Calculated properties

* Rh(CH3C(O)CHC(CH2)O)(acac)2 adsorbed on Rh(111) precovered with 23.5 B per nm², 1.57 nm² cell, acac: acetylacetonate: rev-vdW-DF2 (remark: this method missed its lab check on clean surfaces; the surface itself rearranges; the layer rearranges into a lower form than its reference; the search may have missed a lower arrangement of the layer) change in adsorption energy from the clean surface (positive if weaker) -0.95 eV
* cristobalite-like GeSe$_2$ [I-42d, No. 122], Bi$_{\mathrm{Se}}$: G0W0 from r2SCAN + r2SCAN+rVV10 relaxation energies (remark: spin-orbit coupling matters here, and is left out; not converged with the cell's size; not checked against measurements) transition level above valence band (+1/0) 1.19 eV, transition level above valence band (0/-1) 1.82 eV
* Zr on Pt's site in free-standing monolayer 1T-PtSe2: rev-vdW-DF2 (remark: not checked against measurements) formation energy when neutral (from hcp Zr and fcc Pt) -2.49 eV
* Hf$_{0.25}$Zr$_{0.75}$O$_2$ in the tetragonal P42/nmc structure with Al replacing 12.5% of the cations, charge-balanced by vacancies on 3.12% of the O sites, cell and ions relaxed to zero stress, single Zr$_{21}$Hf$_7$Al$_4$O$_{62}$ SQS cell: r2SCAN+rVV10 (remark: the tetragonal cell is distorted, and is tetragonal only on average) effective coordination number of O 3.1, mean bond length of O 2.085 Å
* GaN(10-10), with one NH2 on each top Ga and one H on each top N, reaction NH2* + MeOH → OMe* + NH3 (surface group's replacement), 0.99 nm² cell: transition-state theory on rev-vdW-DF2//r2SCAN+rVV10 (remark: not checked against measurements) log10 of the rate constant of crossing the barrier in s⁻¹ (from the adsorbed state, 300 °C) 3.0, log10 of the rate constant of crossing the barrier in s⁻¹ (from the adsorbed state, 400 °C) 4.3
* Si$_2$N$_2$O (amorphous, surface groups per nm²: 1.7 NH$_2$, 3.4 OH, 3.4 NH), etch step (*N)(*O)2Si(NH2) + HF(g) → (*O)2SiF(NH2) + *NH (HF breaking the Si-N back bond, with a neighbouring group of the surface as the proton's relay), Si site with initial bond lengths Si-O 1.63, 1.64 Å and Si-N 1.71, 1.72 Å, breaking the 1.72 Å bond, 1.18 nm² cell: r2SCAN+rVV10 (remark: its edge-sharing tetrahedra may be unusually reactive; one patch of a glass that a learned potential made; one site of one small amorphous model; the surface is metastable, as it has a lower form) length of the new Si-F bond in the product 1.62 Å, length of the new O-H bond in the product 0.96 Å, length of the new N-H bond in the product 1.01 Å
* hydroxyl-covered monoclinic HfO$_2$(001) with a bridging OH density of 7.6 × 10¹⁴ cm⁻², Cl atom (bonded to Mo) of intact adsorbed MoO2Cl2, adsorption density 0.95 nm⁻²: HSE06 ΔSCF on r2SCAN+rVV10 geometries (remark: not checked against measurements) core-level Cl 2p3/2 binding-energy shift (relative to Cl bonded to Mo in gaseous MoO2Cl2) -2.22 eV
* bare (111)-oriented copper surface, O atom (bonded to C and Si; one of 3 alike) of intact adsorbed Si(OEt)4, adsorption density 0.67 nm⁻²: PBEsol ΔSCF on r2SCAN+rVV10 geometries (remark: its lab check passed, but had no case like this) core-level O 1s binding energy (from the Fermi level, calibrated to one measured line) 532.66 eV
* 4H-CSi [P6$_3$mc, No. 186], Mg$_{\mathrm{Si}}$–B$_{\mathrm{C}}$ center, C k site and Si k site, total magnetization 2 μB at defect charge +1 and 1 μB at 0, relaxed to a metastable local minimum at charge 0: HISS (remark: one charge is never the lowest (negative U); such barriers missed their lab check, and real ones can be far lower) Marcus capture barrier (electron capture at charge +1) 0.20 eV
* heavily thallium-doped Si$_3$Ge (P-4m2) with 12.5% germanium-site substitution (1.5×10²¹ cm⁻³), non-SOC calculation, ordered alloy host at its undoped r2SCAN lattice constants, periodic neutral impurity array: LAK on r2SCAN geometries (remark: not checked against measurements) Fermi level below the valence band edge (undoped host with as many holes in rigid bands) 0.422 eV, density of states at the Fermi level (undoped host with as many holes in rigid bands) 6e+21 per eV per cm³
* a regular Si-O bond near the interface of SiO2 on the polar faces of 4H-SiC (model 3), 0.2 Å into the amorphous SiO2 from interface 1, the Si face, (0001), of 4H-SiC against SiO2, total charge 0, reaction: Si-O + H2O → Si-OH + H-O: RPBE (remark: one path at one site in one model; not checked against measurements) energy of the initial state relative to the neutral site alone and H2O in the gas 0.43 eV, energy of the final state relative to the neutral site alone and H2O in the gas 0.10 eV
* the aqueous oxidation of the Si-H bond of Si(SiH3)(SnH3)(OH)-H (a cluster model of SiGeSn) by peracetic acid, 3 further explicit waters, etchant at 1 mol/L, multistep oxidation: ωB97M-V/C-PCM//B3LYP-D4 (remark: this method missed its lab check) Gibbs energy of the first intermediate relative to the separated reactants (adduct, 25 °C) 68.1 kJ/mol, Gibbs energy of the second transition state relative to the separated reactants (2 H transfers, 25 °C) 82.1 kJ/mol, Gibbs energy of the second intermediate relative to the separated reactants (adduct, 25 °C) 40.4 kJ/mol, Gibbs energy of the third transition state relative to the separated reactants (H-O forms, Si-H breaks, O-O breaks and 3 H transfers, 25 °C) 109.2 kJ/mol
* a-InGaZnO$_4$ with 6.9 OH/nm², reaction O-SiH2Cl* + H2O → O-SiH2(OH)* + HCl (co-reactant's ligand exchange; following O-H* + SiH2Cl2 → O-SiH2Cl* + HCl; the grafted Si is bonded to one O of the surface), surface cell area 1.16 nm²: RPBE//r2SCAN+rVV10 (remark: r2SCAN+rVV10 missed its lab check on barriers; one patch of a glass that a learned potential made; other bonds change too; the saddle covers only part of the step) activation barrier (largest rise from a minimum to a saddle) 1.28 eV, transition-state energy (relative to the separated reactants) 1.04 eV, reverse barrier (from an intermediate) 0.55 eV
* galena (PbS) [Fm-3m], interstitial Ar, with the pure elements as reservoirs: r2SCAN+rVV10 with HSE06 band edges (remark: a lower state may be missing; not checked against measurements) formation energy with Fermi level in mid gap 3.14 eV, most stable charge with Fermi level in mid gap 0.00 e
* bare Si(100), with buckled dimers (p(2×2)), band of the antisymmetric deformation of CH3 bonded to Si (mixed with the umbrella of CH3 bonded to N; 6 modes per cell) at the reacting site after the step SiMe3(NMe2) → SiMe3* + NMe2*, 1.2 nm² cell: r2SCAN+rVV10 (remark: not checked against measurements; the product may have lower forms) infrared intensity (per cell, field normal to the surface) 3.9 km/mol
* layered hexagonal (held flat) AlN with Mg on 12.5% of the cation sites and W on 4.17% of the cation sites, stress-free, one quasi-random Al40Mg6W2N48 cell: HSE06 on r2SCAN+rVV10 geometries (remark: not checked against measurements) highest filled level relative to the wurtzite phase's (aligned at the anions) 0.49 eV, lowest empty level relative to the wurtzite phase's (aligned at the anions) -0.10 eV